{"formula": "bare Rh(111)", "case": "C atom (in CH3; bonded to 3 H, and to 2 Rh of the surface) of reacted AlMe2Cl (split into CH3AlCl (on Rh) and CH3 (on Rh)), coverage 1.01 per nm²", "xc": "RPBE ΔSCF on r2SCAN+rVV10 geometries", "remark": "its lab check passed, but had no case like this; other products may be lower", "C 1s XPS peak position on a Fermi-referenced binding-energy scale calibrated with one measured line [eV]": 283.86}
{"formula": "clean NiAl(110) slab", "case": "C atom (bonded to 2 H, N and C; one of 2 alike) of intact adsorbed SiH3(NEt2), adsorption density 1.08 nm⁻²", "xc": "RPBE ΔSCF on r2SCAN+rVV10 geometries", "remark": "its lab check passed, but had no case like this; the hole is probably overscreened in this small cell", "C 1s XPS peak position on a Fermi-referenced binding-energy scale calibrated with one measured line [eV]": 285.88}
{"formula": "HfO2(001) (monoclinic, hydroxylated, bridging OH at 7.6 nm⁻²)", "case": "C atom (in C6H17HfN2O; bonded to 3 H and N; one of 2 alike) of the adsorbed product of the step O-Hf(NEtMe)3* + H2O → O-Hf(NEtMe)2(OH)* + HNEtMe (earlier: Hf(NEtMe)4 binds at O-H and loses NEtMe as HNEtMe), adsorption density 0.95 nm⁻²", "xc": "r2SCAN ΔSCF on r2SCAN+rVV10 geometries", "remark": "its lab check passed, but had no case like this; the product may have lower forms", "C 1s binding energy (referenced to the vacuum level of the adsorbate-free surface, calibrated to one measured line) [eV]": 290.28}
{"formula": "bare Ir(111) surface", "case": "C atom (bonded to H, 2 C and Ru; one of 7 alike) of intact adsorbed Ru(EtCp)2, adsorption density 0.98 nm⁻²", "xc": "r2SCAN ΔSCF on r2SCAN+rVV10 geometries", "remark": "its lab check passed, but had no case like this; partly dissociated, with a bond stretched by over 18%; at best metastable, as a reacted form is lower", "C 1s XPS peak position on a Fermi-referenced binding-energy scale calibrated with one measured line [eV]": 284.65}
{"formula": "AlN(0001) with 75% NH2 and 25% NH3 on the top-layer Al sites", "case": "C atom (bonded to 3 H and Al; one of 2 alike) of intact adsorbed AlMe2(OiPr), adsorption density 1.00 nm⁻²", "xc": "PBEsol ΔSCF on r2SCAN+rVV10 geometries", "remark": "its lab check passed, but had no case like this; the slab has an unscreened polarization field; the slab's own field lowers the top's lines by roughly 0.55 eV against the substrate's", "C 1s binding energy (referenced to the vacuum level of the adsorbate-free surface, calibrated to one measured line) [eV]": 287.32}
{"formula": "gaseous methanesulfonic acid (MeSO3H)", "case": "C atom (bonded to 3 H and S), single molecule in vacuum", "xc": "RPBE ΔSCF on r2SCAN+rVV10 geometries", "C 1s BE (vs. E_vac, one-point calibration to experiment) [eV]": 292.01, "shift in C 1s core ionisation energy relative to carbon attached to 4 H in CH4 gas [eV]": 1.17}
{"formula": "gaseous (dimethylamino)silane (SiH3(NMe2))", "case": "C atom (bonded to 3 H and N; one of 2 alike), single molecule in vacuum", "xc": "HSE06 ΔSCF on r2SCAN+rVV10 geometries", "C 1s BE (vs. E_vac, one-point calibration to experiment) [eV]": 291.55, "shift in C 1s core ionisation energy relative to carbon attached to 4 H in CH4 gas [eV]": 0.71}
{"formula": "bare C54-TiSi2(001)", "case": "C atom (bonded to 2 H, C and Ga, and to Ti of the surface) of intact adsorbed GaEt3, coverage 0.64 per nm²", "xc": "r2SCAN ΔSCF on r2SCAN+rVV10 geometries", "remark": "its lab check passed, but had no case like this; the thin slab distorts; the surface is metastable, as it has a lower form; at best metastable, as a reacted form is lower", "C 1s XPS peak position on a Fermi-referenced binding-energy scale calibrated with one measured line [eV]": 284.11}
{"formula": "clean TiN(100) slab", "case": "C atom (bonded to O and Ru; one of 2 alike) of intact adsorbed tricarbonyl(1,3-cyclohexadiene)ruthenium, adsorption density 0.86 nm⁻²", "xc": "r2SCAN ΔSCF on r2SCAN+rVV10 geometries", "remark": "its lab check passed, but had no case like this", "C 1s XPS peak position on a Fermi-referenced binding-energy scale calibrated with one measured line [eV]": 286.30}
{"formula": "bare RuAl(110)", "case": "C atom (bonded to 3 H and Al) of intact adsorbed AlMe2(OiPr), coverage 1.00 per nm²", "xc": "r2SCAN ΔSCF on r2SCAN+rVV10 geometries", "remark": "its lab check passed, but had no case like this; at best metastable, as a reacted form is lower", "C 1s XPS peak position on a Fermi-referenced binding-energy scale calibrated with one measured line [eV]": 283.44}
{"formula": "clean (010) surface of β-Ga2O3", "case": "C atom (in C5HF6O2; bonded to H and 2 C, and to Ga of the surface) of reacted hexafluoroacetylacetone (enol) (split into C5HF6O2 (on Ga and O) and H (on O)), adsorption density 0.73 nm⁻²", "xc": "r2SCAN ΔSCF on r2SCAN+rVV10 geometries", "remark": "its lab check passed, but had no case like this; the surface is metastable, as it has a lower form; other products may be lower", "C 1s binding energy (referenced to the vacuum level of the adsorbate-free surface, calibrated to one measured line) [eV]": 290.44}
{"formula": "bare Mo(110)", "case": "C atom (in C2H5; bonded to 3 H and C, and to Mo of the surface) of reacted AlEt3 (split into C4H10Al (on Mo) and C2H5 (on Mo)), coverage 0.89 per nm²", "xc": "PBEsol ΔSCF on r2SCAN+rVV10 geometries", "remark": "its lab check passed, but had no case like this; other products may be lower", "C 1s XPS peak position on a Fermi-referenced binding-energy scale calibrated with one measured line [eV]": 285.24}
{"formula": "clean Si-Co-Si trilayer-terminated CoSi2(111)", "case": "C atom (bonded to 3 H and C; one of 3 alike) of intact adsorbed tBuNH2, adsorption density 0.91 nm⁻²", "xc": "r2SCAN ΔSCF on r2SCAN+rVV10 geometries", "remark": "its lab check passed, but had no case like this; the hole is probably overscreened in this small cell", "C 1s XPS peak position on a Fermi-referenced binding-energy scale calibrated with one measured line [eV]": 284.97}
{"formula": "amorphous Al2O3 surface at a coverage of 7.2 OH per nm²", "case": "C atom (bonded to 3 H and C) of intact adsorbed EtOH, adsorption density 0.90 nm⁻²", "xc": "PBEsol ΔSCF on r2SCAN+rVV10 geometries", "remark": "one small patch, and a learned potential made the glass; the surface is metastable, as it has a lower form", "C 1s binding energy (referenced to the vacuum level of the adsorbate-free surface, calibrated to one measured line) [eV]": 290.60}
{"formula": "gaseous acetone", "case": "C atom (bonded to O and 2 C), single molecule in vacuum", "xc": "RPBE ΔSCF on r2SCAN+rVV10 geometries", "C 1s BE (vs. E_vac, one-point calibration to experiment) [eV]": 293.50, "shift in C 1s core ionisation energy relative to carbon attached to 4 H in CH4 gas [eV]": 2.66}
{"formula": "Ru(0001), with a quarter layer of O in hcp hollows (2×2)", "case": "C atom (bonded to H and 2 C) of intact adsorbed Pt(MeCp)Me3, coverage 0.99 per nm²", "xc": "RPBE ΔSCF on r2SCAN+rVV10 geometries", "remark": "its lab check passed, but had no case like this; partly dissociated, with a bond stretched by over 18%", "C 1s XPS peak position on a Fermi-referenced binding-energy scale calibrated with one measured line [eV]": 283.32}